First-principles data

β-Ga$_{2}$O$_{3}$, Li$_\text{Ga}$-N$_\text{O}$, charge +2, spin 1/2, on the Ga site with 4 O at a mean 1.84 Å and the O site with 3 Ga at a mean 1.87 Å, about C1 symmetry, nucleus: O with 1 N at 1.34 Å, 1 Li at 1.88 Å and 1 Ga at 2.15 Å, 1.34 Å from the atom with the most spin by DD-PBE0 on HSE06 geometries -> isotropic ¹⁷O hyperfine coupling a -20.4 MHz, axial ¹⁷O hyperfine coupling b (A∥ = a + 2b) -34.5 MHz, quadrupole coupling eQVzz/h of ¹⁷O -13.2 MHz, net spin on the atom (in its Voronoi cell) 0.183 electrons
alpha-Al2O3 (R-3c), Ge on Al's site next to a vacancy of O, net spin 0 μB at charge +3 and 1 μB at charge +2, in a metastable form at charge +3 by DD-r2SCAN (remark: one charge is never the lowest (negative U); the pair isn't bound at some charges; such values missed their lab check) -> vertical emission energy if radiative (electron capture at charge +3) 4.96 eV, vertical photoionization energy (electron release from charge +2) 8.64 eV, vertical emission energy if radiative (hole capture at charge +2) 1.51 eV, vertical photoionization energy (hole release from charge +3) 5.19 eV